First-principles data

Al2TeSe in #187, [11-20]–[0001] shear strain: +3% by PBE+D3(BJ) (remark: doubtful) => average electron effective mass 0.44 m₀
wurtz-stannite Li2CdSnS4, +1.5% isotropic strain within the (010) plane by DFT-PBEsol => average electron effective mass 0.25 m₀
niobium pentoxide in #59 by rev-vdW-DF2 => average electron effective mass 0.62 m₀; vs experiment: Nb2O5 (α): electron mass 4 m_e (oxygen-deficient, n-type, Seebeck effect)
Mg3Al2N4 in #15 by revTPSS => average electron effective mass 0.26 m₀
WMo3S8 in Pmm2, +3% biaxial strain in the (010) plane by rev-vdW-DF2 => average electron effective mass 0.61 m₀
Al4Se3S in P3m1 by rSCAN => average electron effective mass 0.71 m₀
Ga4AlP5 in #8, +1% isotropic strain within the (001) plane by DFT-PBE (remark: doubtful) => average electron effective mass 0.29 m₀
SnGeSi2O8 in Imm2, +2% biaxial strain in the (010) plane by DFT-PBEsol => average electron effective mass 0.28 m₀
CaZnO2 in #160 by DFT-PBEsol => average electron effective mass 0.26 m₀
Mg7SeTe6 in R-3m, +2.4% biaxial strain in the (0001) plane by DFT-PBE => average electron effective mass 0.22 m₀
lead diselenite in #14 by DFT-PBE => average electron effective mass 1.64 m₀
Ba4HgSnS6 in #164 by DFT-PBE => average electron effective mass 0.74 m₀
HfTi3O8 in #12, -1% isotropic strain within the (100) plane by DFT-PBE (remark: doubtful) => average electron effective mass 0.90 m₀
Sc2GaAlO6 in #187, P = 8 GPa by DFT (LDA) => average electron effective mass 0.60 m₀
rhombohedral chromium tribromide, -1.5% isotropic strain within the (0001) plane by rev-vdW-DF2 => average electron effective mass 1.60 m₀
CdSn2GeO4 in #8, P = 2 GPa by rev-vdW-DF2 => average electron effective mass 0.88 m₀